DFT results

rev-vdW-DF2 with HSE06 band edges gives P on Al's site in AlSb (F-43m) (with the pure elements as reservoirs) (remark: not checked against measurements) an E_form (EF at midgap) of 1.92 eV and a most stable charge state with the Fermi level at midgap of 0.00 e.
r2SCAN gives a Ga atom (bonded to 4 O; 2.25 Å from the defect) at interstitial H (charge -1; as H on metal; nearest metals Zn at 1.6 Å, Zn at 1.9 Å, Ga at 2.2 Å, Ga at 3.0 Å and Ga at 3.1 Å) in amorphous Ga-Zn oxide (Ga:Zn = 1:1) (remark: such values missed their lab check; a learned potential made the glass; usually not the lowest form at this charge; the sign means little, as η is near 1) a C_Q (e²qQ/h) of ⁷¹Ga of -10.2 MHz and an EFG asymmetry parameter η of 0.92.
ωB97M-V with measured sublimation enthalpies and rev-vdW-DF2's formation energy of the solid gives the reaction NiCp2(g) + SiH3N(CH3)2(g) → NiSi(s) + 2 CpH(g) + CH3NCH2(g) + H2(g) (remark: this method missed its lab check) a ΔHr at 298 K of -0.52 eV.
r2SCAN gives a free-standing (001) slab, 0.59 nm thick, of NbAs (niobium monoarsenide) (I4₁md) (4-atomic-layer asymmetric slab, ordered F adsorption on the Nb-terminated top side at 8.3 × 10¹⁴ atoms/cm², 300 K, conduction along the high-conductance in-plane <100> axis) (remark: not checked against measurements; magnetic here, unlike the bulk, perhaps spuriously; functionals differ widely on its moments) a Sharvin conductance per width GSh/W at a Fermi-level offset of -0.2 eV of 3.88 G₀/nm, a Sharvin conductance per width GSh/W at a Fermi-level offset of -0.1 eV of 3.20 G₀/nm, a Sharvin conductance per width GSh/W at a Fermi-level offset of +0.1 eV of 2.56 G₀/nm and a Sharvin conductance per width GSh/W at a Fermi-level offset of +0.2 eV of 3.02 G₀/nm.